Computed values

compound & symmetry & method & remark & result & experiment \\
\hline
MnS & P63/mmc & r²SCAN+rVV10 fit to orders, mean field & - & mean-field Néel temperature by the fit to orders 789 K & - \\
Mn4Co4N & P4/mmm & r2SCAN & the magnetic order is undecided & largest atomic moment 3.18 μB; magnetisation 1.27 T; size of the spin polarisation at Fermi level 57 %; lead of parallel spins over the best other order -1 meV per magnetic atom & - \\
MnFe₄F₁₅ & C2, No. 5 & r²SCAN+U & - & largest atomic moment 4.08 μB; magnetisation 0.00 T; lead of parallel spins over the best other order -103 meV per magnetic atom & - \\
MnF₃ & C2/c, No. 15 & r²SCAN+U+rVV10 & - & energy of formation -2.77 eV/atom & formation enthalpy = -1071.1 kJ/mol (298 K) \\